| Compound | System | Theory | Remark | log10 uptake selectivity (rate on H-terminated Ge over rate on SiO2) at 400 °C | log10 uptake selectivity (rate on H-terminated Ge over rate on SiO2) at 500 °C | log10 uptake selectivity (rate on H-terminated Ge over rate on SiO2) at 600 °C |
|---|---|---|---|---|---|---|
| H-terminated Ge(100)-(2×1) (one H per dimer atom) vs. a-SiO2 (4.1 OH/nm²) | initial uptake of GeH4 with no inhibitor, precursor supplied at 10 Pa | transition-state theory on ωB97M-V//r²SCAN+rVV10 (no better than guessing on published processes) | r2SCAN+rVV10 missed its lab check on sticking probabilities; first steps on ideal surfaces, not a film's selectivity; one patch of a glass that a learned potential made; the reference surface relaxed to a lower form; the slab has a lower form; this approach missed its lab check on selectivity | -3.4 | -2.9 | -2.4 |